Calculated properties

## Cu$_8$Ru (space group I4/mmm)
HISS results
density of states N(E) averaged over approximately E$_F$ ± 0.2 eV: 0.265 states/eV per atom